Task: estimate the r2SCAN with HSE06 band edges result for the Arᵢ defect in wurtzite AlN (remark: the carriers may be the host's own; a lower state may be missing; not converged with the cell's size; an unsure finite-size correction; the host's gap may be too narrow).
Answer: transition level above valence band (+2/+1) 1.18 eV and transition level below conduction band (+2/+1) 4.42 eV

Q: What does HSE06 give for the Pd_Zn defect in zincite (ZnO) (spin state with total moment 3 μB for defect charge +1 and 2 μB for defect charge 0)?
A: The transition level above valence band (+1/0) is 1.16 eV and the transition level below conduction band (+1/0) is 1.38 eV.